[r2SCAN] the fcc Cu(111) / 4 atomic planes of W2N (fcc metal with ordered N in half of its octahedral holes)(001) / fcc Cu(111) junction, listed from the bottom up, matched at 10:3:10 surface cells, strained by up to 1.4%, each crystal's close-packed rows turned from the last one's by 14° then 14°, the two leads twinned (remark: an idealized interface): interface spacing between the bottom Cu and W2N = 2.32 angstrom, shortest Cu-N distance across the bottom W2N/Cu interface = 2.59 angstrom, shortest Cu-W distance across the bottom W2N/Cu interface = 2.62 angstrom
[r2SCAN+rVV10] fcc Ir(111) / one sheet of 2H-MoS2 / fcc Ir(111) junction, listed from the bottom up, matched at 4:3:4 surface cells, strained by up to 0.7%, each crystal's close-packed rows turned from the last one's by 30° then 30°, the two leads aligned, taking the sheet's zigzag rows (remark: an idealized interface): interlayer spacing (between the 2H-MoS2 and the upper Ir) = 2.28 Å, shortest S-Ir distance (between the 2H-MoS2 and the upper Ir) = 2.36 Å, shortest Mo-Ir distance (between the 2H-MoS2 and the upper Ir) = 3.87 Å
[r2SCAN] N-terminated rock-salt TiN(111) / bcc W(110) junction, lowest layer listed first, 9 and 10 surface cells matched, strain within 0.9%, close-packed rows parallel (remark: an idealized interface): interlayer spacing (between the lower TiN and the upper W) = 1.26 Å, shortest N–W distance across the interface between the lower TiN and upper W slabs = 2.08 angstrom, shortest Ti–W distance across the interface between the lower TiN and upper W slabs = 2.95 angstrom
[r2SCAN] bcc Mo(110) / D022 Al3Nb(112) junction, lowest layer listed first, 12 and 3 surface cells matched, strain within 0.7%, close-packed rows parallel (remark: an idealized interface): interlayer spacing between the lower Mo and the upper Al3Nb = 2.29 angstrom, d_min(Mo–Al) across the lower Mo/upper Al3Nb interface = 2.63 angstrom, d_min(Mo–Nb) across the lower Mo/upper Al3Nb interface = 2.71 angstrom
[r2SCAN] the bcc Mo(110) / CsCl-type OsAl(110) junction, listed from the bottom up, matched at 4:2 surface cells, strained by up to 2.6%, close-packed rows parallel (remark: an idealized interface): interlayer spacing between the lower Mo and the upper OsAl = 2.20 angstrom, d_min(Mo–Al) across the lower Mo/upper OsAl interface = 2.77 angstrom, d_min(Mo–Os) across the lower Mo/upper OsAl interface = 2.60 angstrom
[r2SCAN] C11b MoSi2(110) / 2 atomic planes of rock-salt TiN(001) / C11b MoSi2(110) junction, stack listed bottom to top, 6:12:6 surface unit cells, maximum strain 2.5%, twist between close-packed rows of successive crystals 3° then 3° (remark: an idealized interface): interfacial separation between TiN and the underlying MoSi2 = 2.60 angstrom, minimum Si-N distance at the interface between the lower MoSi2 and the TiN = 2.73 angstrom, minimum Si-Ti distance at the interface between the lower MoSi2 and the TiN = 2.57 angstrom, minimum Mo-N distance at the interface between the lower MoSi2 and the TiN = 2.32 angstrom, minimum Mo-Ti distance at the interface between the lower MoSi2 and the TiN = 2.87 angstrom
[r2SCAN] hcp Ru(0001) / 1 atomic plane of bcc Mo(110) / hcp Ru(0001) junction, stack listed bottom to top, 15:14:15 surface unit cells, maximum strain 1.8%, twist between close-packed rows of successive crystals 11° then 11° (remark: an idealized interface; a layer is distorted or partly rebuilt): interface distance d_int between Mo and the bottom Ru = 2.22 angstrom, shortest Ru–Mo distance across the interface between the lower Ru and the Mo layer = 2.66 angstrom
[r2SCAN] bcc W(110) / 3 atomic planes of N-terminated rock-salt TiN(111) / fcc Cu(111) junction, stack listed bottom to top, 10:9:12 surface unit cells, maximum strain 2.2%, twist between close-packed rows of successive crystals 0° then 29° (remark: an idealized interface): TiN/upper Cu interfacial interlayer spacing = 1.78 angstrom, shortest N-Cu distance across the top TiN/Cu interface = 1.95 angstrom, shortest Ti-Cu distance across the top TiN/Cu interface = 2.82 angstrom
[r2SCAN+rVV10] CsCl-type NiAl(110) / one sheet of h-BN / CsCl-type NiAl(110) junction, stacking order bottom→top, 9:20:9 surface-cell matching, strains up to 1.6%, each layer's close-packed direction rotated by 14°, then 14°, relative to the one beneath, sheet aligned by its zigzag rows (remark: an idealized interface; a lower structure may exist): interlayer spacing (between the h-BN and the upper NiAl) = 3.60 Å, shortest B-Al distance (between the h-BN and the upper NiAl) = 3.56 Å, shortest B-Ni distance (between the h-BN and the upper NiAl) = 3.69 Å, shortest N-Al distance (between the h-BN and the upper NiAl) = 3.46 Å, shortest N-Ni distance (between the h-BN and the upper NiAl) = 3.68 Å
[r2SCAN] L12 Al3Sc(111) / 7 atomic planes of N-terminated rock-salt TaN(111) / L12 Al3Sc(111) junction, films in order from the bottom, supercell of 4/13/4 surface cells, strained ≤ 2.1% to match, close-packed rows of each film at 14° then 14° to those of the film below, no misorientation between the two leads (remark: an idealized interface): interfacial separation between TaN and the underlying Al3Sc = 1.50 angstrom, minimum Al-N distance at the interface between the lower Al3Sc and the TaN = 1.83 angstrom, minimum Al-Ta distance at the interface between the lower Al3Sc and the TaN = 2.90 angstrom, minimum Sc-N distance at the interface between the lower Al3Sc and the TaN = 2.13 angstrom, minimum Sc-Ta distance at the interface between the lower Al3Sc and the TaN = 2.98 angstrom
[r2SCAN] the hcp Ru(0001) / Mo-terminated W5Si3-type Mo5Si3(110) junction, listed from the bottom up, matched at 16:3 surface cells, strained by up to 1.3%, each crystal's close-packed rows turned from the last one's by 9° (remark: an idealized interface; a lower structure may exist): interlayer spacing between the lower Ru and the upper Mo5Si3 = 0.24 angstrom, d_min(Ru–Si) across the lower Ru/upper Mo5Si3 interface = 2.31 angstrom, d_min(Ru–Mo) across the lower Ru/upper Mo5Si3 interface = 2.58 angstrom
[r2SCAN+rVV10] fcc Ir(111) / one sheet of h-BN / fcc Ir(111) junction, listed from the bottom up, matched at 13:16:13 surface cells, strained by up to 1.2%, each crystal's close-packed rows turned from the last one's by 14° then 14°, the two leads twinned, taking the sheet's zigzag rows (remark: an idealized interface): interlayer spacing (between the lower Ir and the h-BN) = 3.24 Å, shortest Ir-B distance (between the lower Ir and the h-BN) = 3.33 Å, shortest Ir-N distance (between the lower Ir and the h-BN) = 2.87 Å
[r2SCAN] junction of two C11b MoSi2(110) leads separated by 7 atomic planes of N-terminated NaCl-type TaN(111), stack listed bottom to top, 3:7:3 surface unit cells, maximum strain 3.3%, twist between close-packed rows of successive crystals 19° then 19° (remark: an idealized interface): interplanar spacing across the interface between TaN and the upper MoSi2 = 1.93 angstrom, d_min(N-Si) between the TaN and the top MoSi2 = 1.83 angstrom, d_min(N-Mo) between the TaN and the top MoSi2 = 2.21 angstrom, d_min(Ta-Si) between the TaN and the top MoSi2 = 2.90 angstrom, d_min(Ta-Mo) between the TaN and the top MoSi2 = 2.88 angstrom
[r2SCAN] fcc Rh(111) / 7 atomic planes of N-terminated WC-type TaN(0001) / fcc Rh(111) junction, stack listed bottom to top, 16:13:16 surface unit cells, maximum strain 1%, twist between close-packed rows of successive crystals 14° then 14°, leads twinned (remark: an idealized interface): interface spacing between the bottom Rh and TaN = 1.81 angstrom, shortest Rh-N distance across the bottom TaN/Rh interface = 1.97 angstrom, shortest Rh-Ta distance across the bottom TaN/Rh interface = 2.97 angstrom
[r2SCAN] CsCl-type NiAl(110) / 4 atomic planes of bcc Ta(110) / CsCl-type NiAl(110) junction, listed from the bottom up, matched at 4:6:4 surface cells, each crystal's close-packed rows turned from the last one's by 16° then 16° (remark: an idealized interface): interlayer spacing (between the lower NiAl and the Ta) = 2.31 Å, shortest Al–Ta distance across the interface between the lower NiAl and the Ta layer = 2.77 angstrom, shortest Ni–Ta distance across the interface between the lower NiAl and the Ta layer = 2.67 angstrom
[r2SCAN] molybdenum/tantalum/molybdenum junction (all body-centered cubic, (110) interfaces, 2 atomic layers of tantalum), from bottom to top, strain no more than 3.1%, close-packed rows aligned (remark: an idealized interface): vertical distance between the facing atomic planes of Ta and the Mo above it = 2.27 angstrom, shortest interatomic distance between the Ta layer and the Mo above it = 2.78 angstrom
[r2SCAN] two CsCl-type RhAl(110) crystals separated by 7 atomic planes of rock-salt TiN(111) with N termination, stack listed bottom to top, 6:10:6 surface unit cells, maximum strain 1.7%, twist between close-packed rows of successive crystals 19° then 19° (remark: an idealized interface): interfacial separation between TiN and the underlying RhAl = 1.74 angstrom, minimum Al-N distance at the interface between the lower RhAl and the TiN = 1.88 angstrom, minimum Al-Ti distance at the interface between the lower RhAl and the TiN = 2.79 angstrom, minimum Rh-N distance at the interface between the lower RhAl and the TiN = 2.06 angstrom, minimum Rh-Ti distance at the interface between the lower RhAl and the TiN = 2.91 angstrom
[r2SCAN] bcc W(110) / δ-Ni2Si(010) junction, listed bottom to top, common cell with 9:2 surface unit cells, peak strain 2.1%, successive crystals' close-packed directions rotated 6° (remark: an idealized interface): interlayer spacing between the lower W and the upper Ni2Si = 2.19 angstrom, d_min(W–Si) across the lower W/upper Ni2Si interface = 2.53 angstrom, d_min(W–Ni) across the lower W/upper Ni2Si interface = 2.47 angstrom
[r2SCAN] 6 atomic planes of cubic (rock-salt) TiN(001) sandwiched between two fcc Rh(111) electrodes, stack listed bottom to top, 16:11:16 surface unit cells, maximum strain 1.6%, twist between close-packed rows of successive crystals 4° then 4°, leads twinned (remark: an idealized interface): interface spacing between the bottom Rh and TiN = 2.33 angstrom, shortest Rh-N distance across the bottom TiN/Rh interface = 2.13 angstrom, shortest Rh-Ti distance across the bottom TiN/Rh interface = 2.41 angstrom
[r2SCAN] fcc Rh(111) / 1 atomic plane of bcc W(110) / fcc Rh(111) junction, stack listed bottom to top, 6:5:6 surface unit cells, maximum strain 2.6%, twist between close-packed rows of successive crystals 19° then 19°, leads twinned (remark: an idealized interface; a layer is distorted or partly rebuilt): interface distance d_int between W and the bottom Rh = 2.17 angstrom, shortest Rh–W distance across the interface between the lower Rh and the W layer = 2.62 angstrom
[r2SCAN] C54 TiSi2(001) / 7 atomic planes of N-terminated rock-salt TiN(111) / C54 TiSi2(001) junction, stacked bottom to top, 3:7:3 surface unit cells, max. strain 3%, successive twists of 18° and 18° between close-packed directions, a < b < c setting (remark: an idealized interface): interplanar spacing across the interface between TiN and the upper TiSi2 = 1.63 angstrom, d_min(N-Si) between the TiN and the top TiSi2 = 1.81 angstrom, d_min(N-Ti) between the TiN and the top TiSi2 = 1.92 angstrom, d_min(Ti-Si) between the TiN and the top TiSi2 = 2.91 angstrom, shortest Ti-Ti distance (between the TiN and the upper TiSi2) = 2.75 Å
[r2SCAN] fcc Cu(111) / Lu-terminated CrB-type LuSi(010) junction, lowest layer listed first, 6 and 2 surface cells matched, strain within 3%, close-packed rows parallel (remark: an idealized interface): interlayer spacing between the lower Cu and the upper LuSi = 2.17 angstrom, d_min(Cu–Si) across the lower Cu/upper LuSi interface = 2.36 angstrom, d_min(Cu–Lu) across the lower Cu/upper LuSi interface = 2.65 angstrom
[r2SCAN] 15 atomic planes of N-terminated cubic (rock-salt) TiN(111) sandwiched between two fcc Ir(111) electrodes, stack listed bottom to top, 16:13:16 surface unit cells, maximum strain 0.5%, twist between close-packed rows of successive crystals 14° then 14°, leads twinned (remark: an idealized interface; a lower structure may exist): TiN/upper Ir interfacial interlayer spacing = 1.87 angstrom, shortest N-Ir distance across the top TiN/Ir interface = 1.99 angstrom, shortest Ti-Ir distance across the top TiN/Ir interface = 2.94 angstrom
[r2SCAN] metal stack of fcc Rh(111), 2 atomic planes of hexagonal close-packed Ti(0001), and fcc Rh(111), stack listed bottom to top, 16:13:16 surface unit cells, maximum strain 1%, twist between close-packed rows of successive crystals 14° then 14°, leads twinned (remark: an idealized interface; a lower structure may exist): interface distance d_int between Ti and the bottom Rh = 2.11 angstrom, shortest Rh–Ti distance across the interface between the lower Rh and the Ti layer = 2.29 angstrom